{"formula": "amorphous gallium-zinc oxide (2:1 Ga:Zn)", "case": "O atom (bonded to 1 Ga and 3 Zn; 2.44 Å from the defect) at an O vacancy holding one H (charge +1; as H on metal; the missing O was bonded to 2 Ga and 1 Zn; nearest metals Ga at 1.7 Å, Zn at 2.0 Å, Ga at 2.5 Å, Zn at 2.9 Å and Ga at 3.1 Å)", "xc": "DFT-r2SCAN", "remark": "such values missed their lab check; a learned potential made the glass; includes a lasting rearrangement of the glass", "¹⁷O quadrupolar coupling constant C_Q [MHz]": 3.44, "EFG asymmetry parameter η": 0.66}
{"formula": "amorphous In-Ga-Zn oxide (In:Ga:Zn = 3:1:1)", "case": "O atom (bonded to 4 In; 3.22 Å from the defect) at an O vacancy holding two H (charge +2; as one H on metal and a hydroxyl; the missing O was bonded to 1 In and 2 Ga; nearest metals Ga at 1.9 Å, Ga at 2.2 Å, In at 2.8 Å, In at 3.4 Å and In at 3.5 Å)", "xc": "DFT-r2SCAN", "remark": "such values missed their lab check; a learned potential made the glass", "¹⁷O quadrupolar coupling constant C_Q [MHz]": 1.75, "EFG asymmetry parameter η": 0.44}
{"formula": "amorphous InGaZnO_x (In/Ga/Zn molar ratio 3/2/1)", "case": "O atom (bonded to 1 In and 2 Ga at 1.87 to 2.07 Å), defect-free, quenched sample 3", "xc": "r²SCAN with semicore states", "remark": "such values missed their lab check; a learned potential made the glass; the sign means little, as η is near 1", "¹⁷O quadrupolar coupling constant C_Q [MHz]": -4.79}
{"formula": "amorphous InGaZnO_x (In/Ga/Zn molar ratio 3/1/2)", "case": "O atom (bonded to 3 In and 1 Ga; 3.52 Å from the defect) at interstitial H (charge -1; as H on metal; nearest metals Zn at 1.7 Å, In at 1.9 Å, In at 2.2 Å, In at 2.8 Å and In at 3.2 Å)", "xc": "LAK on r²SCAN geometries", "remark": "such values missed their lab check; a learned potential made the glass; usually not the lowest form at this charge", "¹⁷O quadrupolar coupling constant C_Q [MHz]": 4.19}